{"formula": "F adsorbed on clean Ru(0001), coverage 1.3 nm⁻²", "case": "reaction F(g) → F(surface), 0.76 nm² supercell", "xc": "RPBE//r2SCAN+rVV10", "remark": "r2SCAN+rVV10 missed its lab check", "average ΔE of reaction over the coverage range from zero to the present coverage [eV]": -3.72}